| Compound | Symmetry | System | Theory | Remark | Result |
|---|---|---|---|---|---|
| non-crystalline In–Ga–Zn oxide with [In]:[Ga]:[Zn] = 3:1:1 | - | Ga atom (bonded to 4 O; 3.00 Å from the defect) at an O vacancy holding one H (charge +1; as H on metal; the missing O was bonded to 2 In and 2 Zn; nearest metals Zn at 1.8 Å, In at 2.2 Å, Zn at 2.6 Å, In at 3.1 Å and Ga at 3.1 Å) | r2SCAN meta-GGA | not checked against measurements; a learned potential made the glass; without the cell's charged background, about 0.2 eV higher per unit of positive charge; with the core hole its sign may differ | initial-state Ga 1s binding energy relative to the average for gallium in the defect-free film -0.04 eV; initial-state Ga 1s core-level binding energy shift relative to the same atom in the defect-free structure -0.04 eV |
| bare molybdenum(110) | - | inhibitor layer of CF3C2H4SH (bound by CF3C2H4SH → C3H4SF3* + ½ H2), surface cell area 1.54 nm² | RPBE//r2SCAN+rVV10 | r2SCAN+rVV10 missed its lab check on layers' densities and losses; its electronic state is in doubt | coverage-dependent reaction energy per added molecule (0 to 0.7 molecules per nm²) -1.62 eV; coverage-dependent reaction energy per added molecule (0.7 to 1.3 molecules per nm²) -1.84 eV; coverage-dependent reaction energy per added molecule (1.3 to 2 molecules per nm²) -1.78 eV; coverage-dependent reaction energy per added molecule (2 to 2.6 molecules per nm²) -1.41 eV; coverage-dependent reaction energy per added molecule (2.6 to 3.3 molecules per nm²) -1.38 eV; coverage-dependent reaction energy per added molecule (3.3 to 3.9 molecules per nm²) -1.20 eV |
| the gas-phase dissociative electron attachment e⁻ + Si(OMe)3(OAc) → Si(OMe)3 + OAc⁻ | - | - | r2SCAN-D4//ωB97X-D3(BJ) | not checked against measurements | thermodynamic threshold energy at 0 K 2.04 eV |
| the aqueous cleavage of the Si-H bond of Si(GeH3)F2-H (a cluster model of SiGe) by HF2⁻ | - | 3 further explicit waters, etchant at 1 mol/L, associative path | PBE0-D3(BJ)/SMD//B3LYP-D4 | this method missed its lab check | reactant-complex free energy at 25 °C, referenced to the free reactants 30.2 kJ mol⁻¹; ΔG of the first intermediate (adduct) vs. separated reactants at 25 °C 2.5 kJ mol⁻¹; ΔG‡ of TS2 (Si–F bond making with H transfer, 25 °C) measured from the separated reactants 30.6 kJ mol⁻¹; G(INT2, adduct) − G(separated reactants) at 25 °C 24.5 kJ mol⁻¹; Gibbs energy of the third transition state relative to the separated reactants (Si-H breaks and H transfer, 25 °C) 28.1 kJ/mol; free energy of the product complex with respect to the isolated reactants at 25 °C -97.8 kJ mol⁻¹ |
| bare ruthenium(0001) | - | reaction [C6H13S]* + HfCl4 → Cl* + [C6H13S]HfCl3* at a full inhibitor layer of hexanethiol (bound by HexSH → C6H13S* + ½ H2; 5.7 per nm²), less one molecule per cell,, surface cell area 1.57 nm² | optB88-vdW//r2SCAN+rVV10 | not checked against measurements; the top may be a constrained point on the way into the layer | ΔE_TS (vs. separated reactants) 0.12 eV |
| O vacancy near the interface of monoclinic ZrO2(001) on amorphous SiO2 | - | m-ZrO2, 1.5 Å from interface 1, 3×Zr coordination | HISS | one site in one model; the same calculation in HSE06 missed its lab check | effective Hubbard correlation energy U of the defect at charge 0 0.88 eV; effective Hubbard correlation energy U of the defect at charge -1 0.96 eV |
| amorphous SiO2 with 4.1 OH groups/nm² | - | O atom (in CH3O3S; bonded to S, and to Si of the surface) of the adsorbed product of the step OH* + MeSO3H → O3SMe* + H2O, coverage = 0.69/nm2 | r2SCAN+rVV10 | one small patch, and a learned potential made the glass; the surface is metastable, as it has a lower form; the product may have lower forms | length of the O–S bond 1.58 angstrom; oxygen–silicon bond distance to the surface 1.67 angstrom; height z (z = 0 at the top heavy atom of the adsorbate-free surface) -0.3 angstrom |
| bixbyite indium oxide | Ia-3, #206 | point defect C_In, C displaced from the C2 In site (C_i–V_In-like), q = +1, without phonon-carrier scattering, 1×10²⁰ defects/cm³ | HSE06 (partly with r2SCAN force constants) + T-matrix and Boltzmann transport | the same calculation in r2SCAN missed its lab check on dopants that give free carriers; the defect's scattering is probably a little low; rough, as an atom is too loosely held to be harmonic | lattice thermal conductivity κ_L at 300 K including only the force-constant perturbation of the defect 8.07 W/mK |
| a-In-Ga-Zn-O (In:Ga:Zn = 1:1:2) containing an F_i defect | - | charge -1, as a fluoride ion, with F bonded to In at 2.15 Å, In at 2.19 Å, Zn at 2.20 Å, In at 2.28 Å | r2SCAN meta-GGA | a learned potential made the glass | harmonic frequency of the defect's highest localized mode with the host clamped 437 cm-1; net Bader charge of that fluorine atom -0.79 e |
| Ge–S bond cleavage in GeH2(OH)-SGeH3 (a cluster model of GeS2) by OH⁻ in aqueous solution | - | 3 additional explicit water molecules, 1 M etchant, associative mechanism | ωB97M-V/SMD//B3LYP-D4 | this method missed its lab check; no saddle was found, so a constrained structure stands in for it | relative electronic energy of TS2 (Ge-S scission, separated reactants as zero) -31.0 kJ mol⁻¹ |
| gaseous ZnMe(NSi2H6)⁺ | - | doublet, cation of: (disilylamido)(methyl)zinc | ωB97X-D3(BJ) | - | zero point energy (ZPE) 2.490 eV |
| orthorhombic Rh2Si | Pnma, #62 | (011)-oriented surface, outer planes as cut: Rh2/Rh2/Rh2/Si2 at depths of 0.0/0.4/1.3/1.4 Å, axes: 5.5 × 3.9 × 7.4 Å | RPBE//rev-vdW-DF2 | not checked against measurements | work function Φ 4.51 eV |
| Heusler GaNi2V | - | crystal structure from r2SCAN | DFT (PBEsol) | the lattice has imaginary phonons at 295 K in one or more functionals | ρ₀λ product (constant mean free path approximation) 11.0 ×10⁻¹⁶ Ω m² |
| low-density a-InGaZnO4 model with ρ = 4.75 g·cm⁻³ | - | O atom (bonded to 2 In and 1 Ga; 3.03 Å from the defect) at interstitial H (charge -1; as H on metal; nearest metals In at 1.9 Å, In at 1.9 Å, Ga at 3.2 Å, Ga at 3.2 Å and Zn at 3.3 Å) | r2SCAN meta-GGA | not checked against measurements; a learned potential made the glass; usually not the lowest form at this charge; includes a lasting rearrangement of the glass; without the cell's charged background, about 0.2 eV higher per unit of positive charge; with the core hole its sign may differ | initial-state O 1s binding energy relative to the average for oxygen in the defect-free film -0.27 eV; initial-state O 1s core-level binding energy shift relative to the same atom in the defect-free structure -0.10 eV |
| hexagonal Rh3Si2Y | P6/mmm, #191 | crystal structure from r2SCAN | HSE06 + Boltzmann transport with a constant mean free path | not checked against measurements | transverse orbital magnetoresistance ratio averaged over three axes for field times mean free path of 100 T nm 2.0 %; transverse orbital magnetoresistance ratio averaged over three axes for field times mean free path of 1000 T nm 33 %; orbital contribution to the longitudinal magnetoresistance at Bλ = 100 T nm, averaged over x, y and z 0.69 %; orbital contribution to the longitudinal magnetoresistance at Bλ = 1000 T nm, averaged over x, y and z 12 % |
| neutral Br atom interacting with a neutral Te atom in vacuum | - | head-on impact, CM-frame energies, lowest electronic state obtained | scalar-relativistic PBE0 | not checked against measurements | internuclear separation at closest approach for E = 1000 eV 0.681 angstrom; internuclear separation at closest approach for E = 3000 eV 0.4784 angstrom |
| TaCl5·HN(CH3)2 adduct preceding gas-phase protolysis to Ta(N(CH3)2)Cl4 and HCl | - | singlet state | r2SCAN-D4//ωB97X-D3(BJ) | not checked against measurements | enthalpy change from the free reactants at 298 K -121.2 kJ mol⁻¹ |
| gaseous NiI2 | - | name: nickel diiodide | ωB97X-D3(BJ) | - | zero point energy (ZPE) 0.039 eV |
| +2 charged peroxide defect (self-trapped holes) in amorphous indium gallium zinc oxide (In:Ga:Zn = 3:1:2) | - | on atoms within a few Å of an O site at the top of the valence band, originally bonded to Zn at 1.95 Å, Zn at 2.00 Å, In at 2.08 Å, Zn at 2.39 Å | HSE06 (relaxed in HSE06) | a learned potential made the glass; not checked against measurements, and a related check on crystals missed; one site in one model | defect correlation energy U_eff -1.24 eV |
| bare (111) surface of Cu2O | - | ordered monolayer of the sulfonic acid C6H6O3S (R-SO3H → RSO3* + H*, R = phenyl, H* on a surface anion) | optB88-vdW on rev-vdW-DF2 geometries | not checked against measurements; a non-stoichiometric surface may be more stable; a small difference, which magnifies errors; at one density or more, not every molecule is bonded to the surface; at one density or more, protons moved, so the layer isn't quite the equation's product; at one density or more, includes a rearrangement of the surface | ΔE per added molecule (3.23 → 4.84 molecules/nm², ΔE < 0 favorable) -1.0 eV |
| amorphous Al2O3 with 7.2 OH per nm² | - | reaction O-H* + MoOCl4 → O-MoOCl3* + HCl at a full inhibitor layer of acetylacetone (enol) (bound by Hacac + OH* → C5H7O2* + H2O; 3.6 per nm²), less one molecule per cell,, 1.11 nm² cell, gas at 10 Pa | transition-state theory on r2SCAN+rVV10 | not checked against measurements; one patch of a glass that a learned potential made; the slab has a lower form; with estimated vibrations | −k_B d ln k_des/d(1/T) of the gaseous product at 400 °C 0.24 eV; log10 of the product desorption prefactor in s⁻¹ (400 °C) 14.2; log10 of the desorption rate constant of the gaseous product in s⁻¹ at 400 °C 12.5 |
| gas-phase ligand exchange between AlH(CH3)2 and Zn(C2H5)2 to form Al(C2H5)(CH3)2 and ZnH(C2H5) | - | - | CCSD(T)//ωB97X-D3(BJ) | not checked against measurements | reaction enthalpy ΔH_r (298 K) -9.5 kJ mol⁻¹ |
| alpha-titanium | P63/mmc, #194 | (Re_Ti–V_Ti) defect complex, minimum-energy geometry along the jump path | DFT (PBEsol) | a rival form or path lies close; this method missed its lab check | Ω_rel -11.4 Å3 |
| H-covered Si(001)-2×1, calculated in a cell of four dimers | - | reaction H* + H* → H2(g) (recombinative desorption) at the two atoms of one dimer (Si-H and Si-H), 1.18 nm² supercell | transition-state theory on HSE06-D3(BJ)//r2SCAN+rVV10 with a CCSD(T) cluster correction | r2SCAN+rVV10 missed its lab check on barriers | log k (base 10, s⁻¹), 400 °C -7.6; log k (base 10, s⁻¹), 600 °C -2.8; log k (base 10, s⁻¹), 800 °C 0.3; log k (base 10, s⁻¹), 1000 °C 2.3 |